First-principles data

orthorhombic AgGaSeTe (space group I2₁2₁2₁), P substitutional on Te (P_Te), 1 in 8
functional: HSE06
remark: doubtful: it includes the strain energy of another functional's geometry
energy of substitution: 1.54 eV

trigonal Ti₃GaCN (space group P-3m1), Ge substitutional on Ga (Ge_Ga), 1 in 8
functional: r2SCAN
energy of substitution: -0.13 eV

rhombohedral InGa₆P₃As₄ (space group R3m), Ge substitutional on Ga (Ge_Ga) (site 1 of 6), 1 in 18
functional: r2SCAN
energy of substitution: 1.76 eV

In2Ga6Se7S (space group P3m1), Cl substituting for Se (site 3 of 7), 1 in 21
functional: r2SCAN
remark: doubtful: it includes the strain energy of another functional's geometry
energy of substitution: 1.07 eV

GaAs, Ta substitutional on Ga (Ta_Ga), 1 in 16
functional: r2SCAN
energy of substitution: 2.28 eV

perovskite YGaO₃ (space group Pnma), P substitutional on O (P_O) (4-fold site), 1 in 24
functional: PBEsol
energy of substitution: 7.70 eV

cubic VW (space group Pm-3m), Zr substitutional on vanadium (Zr_V), 1 in 16
functional: PET-OMat-S (machine-learned potential)
energy of substitution: 1.39 eV

ZrIBr2 (space group Amm2), Se substituting for I, 1 in 8
functional: rVV10
energy of substitution: -0.12 eV

monoclinic MgCu₂SiS₃Se (space group Cm), Cl substitutional on S (Cl_S) (site 1 of 2), 1 in 15
functional: r2SCAN
energy of substitution: 1.26 eV

chalcopyrite CuAlSe2 (space group I-42d), In substituting for Al, 1 in 8
functional: PET-OMAD-S (machine-learned potential)
energy of substitution: 0.87 eV

tetragonal Au₄Cu (space group I4/mmm), In substitutional on Au (In_Au) (next to 8 Au and 4 Cu), 1 in 20
functional: vdW-DF3-opt1
remark: doubtful: it includes the strain energy of another functional's geometry
energy of substitution: -0.27 eV

Nb2MoNi (space group P4/mmm), Ti substituting for Nb, 1 in 16
functional: r²SCAN+SOC
remark: doubtful: it includes the strain energy of another functional's geometry
energy of substitution: -0.65 eV

tetragonal MgLa₃In₁₂ (space group P4/mmm), Ba substitutional on La (Ba_La) (site 1 of 2), 1 in 6
functional: PET-OMat-S (machine-learned potential)
energy of substitution: 1.05 eV

L12 AuCu3 (space group Pm-3m), Pd substituting for Au, 1 in 8
functional: HSE06
remark: doubtful
energy of substitution: -0.51 eV

orthorhombic V₃SiC (space group Cmcm), P substitutional on C (P_C), 1 in 6
functional: AM05
remark: doubtful: it includes the strain energy of another functional's geometry
energy of substitution: 1.74 eV

hexagonal Ta₂MoN₃ (space group P-6m2), As substitutional on N (As_N) (next to 6 Ta), 1 in 12
functional: mBEEF
remark: doubtful: it includes the strain energy of another functional's geometry
energy of substitution: 4.95 eV

orthorhombic MoPt₂Si₃ (space group Pmc2₁), Ni substitutional on Pt (Ni_Pt) (10-fold site), 1 in 8
functional: HSE06
energy of substitution: 0.73 eV

hexagonal Ca₅Ir₃O₁₂ (space group P-62m), Hf substitutional on Ir (Hf_Ir), 1 in 6
functional: TM
remark: doubtful: it includes the strain energy of another functional's geometry
energy of substitution: -7.51 eV

hexagonal AlB₂ (space group P6/mmm), Si substitutional on Al (Si_Al), 1 in 8
functional: PBEsol
energy of substitution: 1.73 eV

hexagonal Y₂IrGa₃ (space group P6₃/mmc), Si substitutional on Ga (Si_Ga), 1 in 18
functional: r2SCAN
energy of substitution: 0.37 eV

orthorhombic AgInTe₂ (space group Pna2₁), Pb substitutional on In (Pb_In), 1 in 8
functional: HSE06
remark: doubtful: it includes the strain energy of another functional's geometry
energy of substitution: 1.18 eV

monoclinic Ba₂ZnO₃ (space group C2/c), Pd substitutional on Zn (Pd_Zn), 1 in 4
functional: MACE-MPA-0+D3(BJ) (machine-learned potential)
energy of substitution: 2.85 eV

rhombohedral Ga₅N₂PAs₂ (space group R3m), S substitutional on As (S_As) (site 2 of 2), 1 in 8
functional: r2SCAN
remark: doubtful
energy of substitution: -0.77 eV

TaSi2 (space group P3212), Ir substituting for Si, 1 in 18
functional: r2SCAN
energy of substitution: 1.05 eV

trigonal Pt₂Al₃ (space group P-3m1), W substitutional on Al (W_Al) (11-fold site), 1 in 27
functional: r2SCAN
energy of substitution: 3.55 eV

orthorhombic TaNbMoAl₉ (space group Fmm2), Fe substitutional on Al (Fe_Al) (next to 8 Al, 2 Nb and 2 Ta), 1 in 27
functional: PBEsol
energy of substitution: 0.33 eV

monoclinic Hf₅Ta₂C₇ (space group C2/m), B substitutional on C (B_C) (site 4 of 4), 1 in 21
functional: BEEF-vdW
remark: doubtful: it includes the strain energy of another functional's geometry
energy of substitution: 1.11 eV

orthorhombic Ta₂O₅ (space group Cmmm), S substitutional on O (S_O) (site 3 of 3), 1 in 30
functional: PBEsol
energy of substitution: 4.02 eV

trigonal HfZrCN (space group P3m1), Ta substitutional on Hf (Ta_Hf) (next to 6 C), 1 in 8
functional: r²SCAN+SOC
remark: doubtful: it includes the strain energy of another functional's geometry
energy of substitution: 0.34 eV

tetragonal TaP (space group I4₁md), Sc substitutional on Ta (Sc_Ta), 1 in 18
functional: PET-OMat-S+D3(BJ) (machine-learned potential)
energy of substitution: -0.28 eV

CuAu-type NbIr, Y substitutional on Ir (Y_Ir), 1 in 16
functional: r²SCAN-L
remark: doubtful: it includes the strain energy of another functional's geometry
energy of substitution: 2.32 eV

tetragonal TiPt₉Pd₂ (space group P4/mmm), Ni substitutional on Pd (Ni_Pd), 1 in 4
functional: PET-OMat-S (machine-learned potential)
energy of substitution: -0.02 eV